Simulation summary

## Al2CuO4 (#227)
PBEsol results
remark: not the ground state
formation energy: -2.36 eV per atom
expt.: formation enthalpy = -1823 kJ/mol (298 K)

## ordered W0.5Mo0.5Se0.25Te1.75 (#156)
PET-OMat-S (machine-learned potential) results
remark: doubtful: it includes the strain energy of another functional's geometry
formation energy: -0.22 eV per atom

## CuPt-ordered In0.5Al0.5P (#160)
PW91 results
remark: doubtful: it includes the strain energy of another functional's geometry
formation energy: -0.43 eV per atom

## Mg2MoC2F (P-6m2)
PET-MAD-S 1.6 (machine-learned potential) results
formation energy: -0.84 eV per atom

## CaCdPb (P-62m)
r2SCAN results
remark: doubtful: it includes the strain energy of another functional's geometry
formation energy: -0.46 eV per atom

## Ni3Co5Fe8 (#10)
PBEsol results
remark: doubtful: it includes the strain energy of another functional's geometry
formation energy: 0.02 eV per atom

## beta-Sn3N4 (P63/m)
PBEsol+D3(BJ) results
remark: doubtful: it includes the strain energy of another functional's geometry
formation energy: 0.13 eV per atom

## ZrSrO3 (#74)
r2SCAN results
remark: doubtful: it includes the strain energy of another functional's geometry
formation energy: -3.59 eV per atom
expt.: ZrSrO3 (Pnma): formation enthalpy = -1767.3 kJ/mol (298 K)

## V2PbBaO6 (#187)
PBE results
formation energy: -2.19 eV per atom

## BaMgF4 (P4/mmm)
PET-MAD-S 1.6 (machine-learned potential) results
formation energy: -3.76 eV per atom

## CuThRbS3 (#63)
optB86b-vdW results
remark: doubtful: it includes the strain energy of another functional's geometry
formation energy: -1.62 eV per atom

## KBiHf2O6 (Amm2), started as Amm2
r2SCAN results
remark: doubtful: it includes the strain energy of another functional's geometry
formation energy: -2.97 eV per atom

## FeSi-type AlPt
revPBE results
remark: doubtful: it includes the strain energy of another functional's geometry
formation energy: -1.03 eV per atom
expt.: formation enthalpy = -47.95 kcal/mol (298 K)

## TiWC2 (#156)
MS2 results
remark: doubtful: it includes the strain energy of another functional's geometry
formation energy: 0.21 eV per atom

## Ta3Mn3YGe6 (#183)
PBEsol results
formation energy: -0.32 eV per atom

## Ge2Sb2Se2Te3 (Cm)
r2SCAN results
formation energy: -0.08 eV per atom